Simulation summary

r²SCAN+rVV10 predicts that the reaction [C6H5S]* + Ru(tmm)(CO)3 → [C6H5S]Ru(tmm)(CO)2* + CO (Ru(tmm)(CO)3 = tricarbonyl(trimethylenemethane)ruthenium) at a full inhibitor layer of benzenethiol (bound by PhSH + NH2* → C6H5S* + NH3; 3.4 per nm²) on amorphous Si₃N₄ with 4.3×10¹⁴ cm⁻² NH₂ and 4.3×10¹⁴ cm⁻² NH (1.16 nm² cell) (remark: not checked against measurements; a higher saddle may lie on the way; an unconfirmed saddle; its edge-sharing tetrahedra may be unusually reactive; one patch of a glass that a learned potential made; the slab has a lower form) has a ΔE_TS (vs. separated reactants) of 2.62 eV and an energy barrier with respect to the adsorbed state of 3.12 eV.